Simulation summary

When an Ag_Cu center in Ba2IrCu (R3m, No. 160) (1 out of 7) is calculated with r2SCAN+SOC, the density of states within about 0.4 eV of the Fermi level is 0.651 states/eV per atom.